First-principles data

We ran r²SCAN on Yb3Ag2 [P4/mbm] and found that its ε<sub>2</sub>^inter(3 eV) is 4.7 and its ε<sub>2</sub>^inter(5 eV) is 2.2.

We ran r²SCAN on Ca2LaGa4 [Immm] and found that its ε<sub>2</sub>^inter(3 eV) is 9.8 and its ε<sub>2</sub>^inter(5 eV) is 7.8.

We ran r2SCAN+rVV10 on AgAuSb<sub>4</sub> [P2<sub>1</sub>/c, no. 14] and found that its ε<sub>2</sub>^inter(3 eV) is 16 and its ε<sub>2</sub>^inter(5 eV) is 4.7.

When Sc5HfAl6 [Immm] is calculated with r²SCAN, the ε<sub>2</sub>^inter(3 eV) is 13 and the ε<sub>2</sub>^inter(5 eV) is 5.0.